{"formula": "F4̄3m zinc sulfide (110)/Cmcm La₃TaO₇ (001) heterojunction", "xc": "r²SCAN+rVV10 with HSE06 band edges", "valence band step from the substrate to the film [eV]": 1.84, "conduction band step from the substrate to the film [eV]": 0.318}